DFT results

compound, space group, system, functional, remark, result
α-GaN, -, "Ca-vacancy pair (Ca_Ga–V_N), net spin 1 μB at charge +1 and 0 μB at charge 0", DD-r²SCAN + one-dimensional multiphonon theory with HSE06 coupling, "other routes probably dominate; such values missed their lab check badly, and real capture can be far faster", "direct multiphonon-emission cross section for conduction-band electron capture at 300 K, q = +1 1.3e-19 cm²"
m-HfO2, -, "substitutional Te impurity at the O site, on the O site with 3 Hf neighbours at a mean 2.08 Å, net spin 0 μB at charge +2 and 1 μB at charge +1", HSE06 + one-dimensional multiphonon theory, "it has rearranged away from the named sites; one charge is never the lowest (negative U); from an extrapolated curve; other routes probably dominate; depends on where the coupling is taken; such values missed their lab check badly, and real capture can be far faster", "direct multiphonon-emission cross section for conduction-band electron capture at 300 K, q = +2 2.3e-19 cm²; direct multiphonon-emission cross section for conduction-band electron capture at 150 K, q = +2 1.3e-19 cm²; direct multiphonon-emission cross section for conduction-band electron capture at 450 K, q = +2 3.4e-19 cm²; direct multiphonon rate coefficient for electron capture at T = 300 K into the defect with initial charge q = +2 2.1e-12 cm³/s; apparent activation energy for thermally activated electron capture, from σn(T) near 300 K, capture at charge +2 0.03 eV"
α-quartz O2Si, -, "substitutional Al impurity at the Si site, net spin 2 μB at charge +1 and 1 μB at charge 0", HSE06 + one-dimensional multiphonon theory, "the carrier changes its orbital on the way; from an extrapolated curve; such values missed their lab check badly, and real capture can be far faster", "hole capture cross-section σp at 300 K via direct multiphonon emission, defect charge q = 0 before capture 1.3e-16 cm²; hole capture cross-section σp at 150 K via direct multiphonon emission, defect charge q = 0 before capture 2.9e-17 cm²; hole capture cross-section σp at 450 K via direct multiphonon emission, defect charge q = 0 before capture 2.9e-16 cm²; direct multiphonon hole capture coefficient at 300 K for the defect in charge state 0 7.3e-10 cm³/s; thermal activation energy of σp near 300 K, hole capture by the defect in charge state 0 0.06 eV"
c-Si, -, "Cu at a substitutional site, net spin 0 μB at charge -1 and 1 μB at charge -2", r²SCAN + one-dimensional multiphonon theory with HSE06 coupling, "the spin is unsure; such values missed their lab check badly, and real capture can be far faster", "direct multiphonon-emission cross section for conduction-band electron capture at 300 K, q = -1 7.8e-18 cm²"
4H-CSi, P6_3mc, "P-H pair (P_Si–H_i), on the quasi-cubic site of Si, net spin 0 μB at charge +2 and 1 μB at charge +1, in a metastable form at charge +1", HISS + one-dimensional multiphonon theory with HSE06 coupling, "one charge is never the lowest (negative U); it has rearranged away from the named sites; the pair isn't bound at some charges; one vibration describes it poorly; from an extrapolated curve; near or past the s-wave limit, so it only shows fast capture; such values missed their lab check badly, and real capture can be far faster", "direct multiphonon-emission cross section for conduction-band electron capture at 300 K, q = +2 1.2e-12 cm²"
InGaZnO4, P2/m, "Sn on Ga's site next to a vacancy of O, with its cations ordered, on the O site with 2 Ga + 2 Zn neighbours at a mean 1.99 Å, net spin 0 μB at charge +3 and 1 μB at charge +2, in a metastable form at charge +3", DD-r²SCAN + one-dimensional multiphonon theory with HSE06 coupling, "one charge is never the lowest (negative U); the pair isn't bound at some charges; from an extrapolated curve; near or past the s-wave limit, so it only shows fast capture; such values missed their lab check badly, and real capture can be far faster", "direct multiphonon-emission cross section for conduction-band electron capture at 300 K, q = +3 1.6e-14 cm²"
β-N4Si3, -, "substitutional Cd impurity at the Si site, net spin 1 μB at charge -1 and 0 μB at charge -2", r²SCAN + one-dimensional multiphonon theory with HSE06 coupling, "from an extrapolated curve; such values missed their lab check badly, and real capture can be far faster", "hole capture cross-section σp at 300 K via direct multiphonon emission, defect charge q = -2 before capture 3.5e-14 cm²"
monoclinic Ga2O3, -, "vacancy on the Ga sublattice, on the Ga site with 4 O neighbours at a mean 1.84 Å, net spin 2 μB at charge +1 and 1 μB at charge 0", HISS + one-dimensional multiphonon theory with HSE06 coupling, "the same atoms are lower as another defect; one charge is never the lowest (negative U); from an extrapolated curve; other routes probably dominate; such values missed their lab check badly, and real capture can be far faster", "direct multiphonon-emission cross section for conduction-band electron capture at 300 K, q = +1 4.8e-20 cm²"
alpha-Al2O3, R-3c, "Br on O's site, net spin 1 μB at charge +2 and 0 μB at charge +1, in a metastable form at charge +1", HSE06 + one-dimensional multiphonon theory, "one charge is never the lowest (negative U); other routes probably dominate; such values missed their lab check badly, and real capture can be far faster", "hole capture cross-section σp at 300 K via direct multiphonon emission, defect charge q = +1 before capture 3.8e-21 cm²; hole capture cross-section σp at 150 K via direct multiphonon emission, defect charge q = +1 before capture 5.4e-22 cm²; hole capture cross-section σp at 450 K via direct multiphonon emission, defect charge q = +1 before capture 8.5e-21 cm²; direct multiphonon hole capture coefficient at 300 K for the defect in charge state +1 3e-14 cm³/s; thermal activation energy of σp near 300 K, hole capture by the defect in charge state +1 0.06 eV"
bixbyite In2O3, -, "substitutional P impurity at the O site, net spin 1 μB at charge +2 and 0 μB at charge +1", HISS + one-dimensional multiphonon theory with HSE06 coupling, "it has rearranged away from the named sites; one charge is never the lowest (negative U); other routes probably dominate; such values missed their lab check badly, and real capture can be far faster", "direct multiphonon-emission cross section for conduction-band electron capture at 300 K, q = +2 1.3e-15 cm²"